DFT results

Within r²SCAN+SOC, ordered TaPtAl0.5In0.5 [P-4m2, #115] is found to have an energy of mixing from TaPtAl and TaPtIn in the F-43m structure of 4.280 meV/atom.
Within PBEsol, LaCoGe3 [I4mm, #107] is found to have a computed band gap of 0.00 eV. Measurements on it find a band gap of 0 eV (a metal, no gap).
A (010) film of FeCo2B (thickness ~10 Å, Mn replacing the outermost Co atoms) was studied in PBEsol+DMFT, where its largest lasting moment of a d shell in the paramagnet equals 3.602 μB and its largest instantaneous moment of a d shell equals 3.745 μB.
Ca2Pt3CuAl4 [P-4m2, #115] was studied in vdW-DF3-opt1, where its density of states within about 0.4 eV of the Fermi level equals 0.502 states/eV per atom.
Within rVV10, Np3Se4 [I-43d] is found to have a density of states within about 0.4 eV of the Fermi level of 1.666 states/eV per atom, a spin polarisation near the Fermi level of 96.88 % and a largest spin moment on one atom of 3.891 μB.
Ge_Ga (site 4 of 4) in ordered Ga0.5Al0.5As0.25Sb0.75 [Pm, #6] (site fraction 1/8) was studied in r²SCAN+SOC (remark: doubtful: it includes the strain energy of another functional's geometry), where its substitution energy equals 1.21 eV.
Within LDA, neutral N_i in Zr5Sb3P [P63/mcm, #193] (36-atom cell, chemical potentials of the pure elements) (remark: doubtful: it includes the strain energy of another functional's geometry) is found to have a formation energy of -0.47 eV.
W substituting for Mo (next to 6 Mo and 2 Ta) in TaMo8 [I4/mmm] (1 in 24) was studied in optB88-vdW, where its density of states within about 0.4 eV of the Fermi level equals 0.608 states/eV per atom.
Within vdW-DF2, a (010) slab of Au3GeSb [P-1, #2] (6.2 Å thin film) is found to have a work function of 4.80 eV.
Within r²SCAN, Si_Al in ordered ZrIn0.5Al0.5 [I4/mmm, #139] (site fraction 1/8) is found to have a substitution energy of 0.15 eV.
Within r²SCANh, neutral B_Ga (site 1 of 2) in Ga2Al2BAs5 [R3m, #160] (40 atoms/cell) is found to have a computed widest gap near the Fermi level of 0.895 eV and a computed gap between filled and empty levels of 0.895 eV.
Within HSE06, Mg2CuAs2O8 [P-1, #2] is found to have a computed widest gap near the Fermi level of 4.141 eV, a computed gap between filled and empty levels of 4.141 eV and a largest spin moment on one atom of 0.770 μB.